Simulation summary

- zinc-blende gallium arsenide, Be<sub>Ga</sub>-O<sub>As</sub> associate, charge -1, spin 1/2, about Cs symmetry, nucleus: As with 4 Ga at 2.44 to 2.46 Å, 2.46 Å from the atom with the most spin, mean of 2 alike: r²SCAN on HSE06 geometries (remark: this charge is never the stable one; the isotropic part lacks core polarization; in a test radical the isotropic part was over 25% off the all-electron value) Fermi contact hyperfine constant of ⁷⁵As 93.5 MHz, ⁷⁵As anisotropic HFCC (A∥ − A<sub>iso</sub>)/2 14.3 MHz
- rutile germanium dioxide (P4<sub>2</sub>/mnm), As<sub>Ge</sub>-V<sub>Ge</sub> associate, charge -2, spin 1/2, about C1 symmetry, nucleus: As with 6 O at 1.71 to 1.93 Å, part of the defect, 4.41 Å from the atom with the most spin: HSE (remark: the isotropic part lacks core polarization; in a test radical the isotropic part was over 25% off the all-electron value) Fermi contact hyperfine constant of ⁷⁵As -0.47 MHz, ⁷⁵As anisotropic HFCC (A∥ − A<sub>iso</sub>)/2 0.14 MHz
- alpha-gallium nitride, As<sub>N</sub>-Sc<sub>Ga</sub> associate, charge +2, spin 1, about Cs symmetry, nucleus: As with 3 Ga at 2.39 to 2.41 Å and 1 Sc at 2.52 Å, part of the defect and with the most spin: DD-PBE0 on HSE06 geometries (remark: the isotropic part lacks core polarization) Fermi contact hyperfine constant of ⁷⁵As -49.6 MHz, ⁷⁵As anisotropic HFCC (A∥ − A<sub>iso</sub>)/2 -82.1 MHz
- 4H-silicon carbide, As-for-Si substitution paired with a vanadium-for-Si substitution, 4H polytype, charge +1, spin 1/2, on the hexagonal site of Si and the quasi-cubic site of Si, about Cs symmetry, nucleus: As with 4 C at 1.91 to 1.93 Å, part of the defect, 3.17 Å from the atom with the most spin: DD-PBE0 on HSE06 geometries (remark: the isotropic part lacks core polarization) Fermi contact hyperfine constant of ⁷⁵As 150 MHz, ⁷⁵As anisotropic HFCC (A∥ − A<sub>iso</sub>)/2 6.94 MHz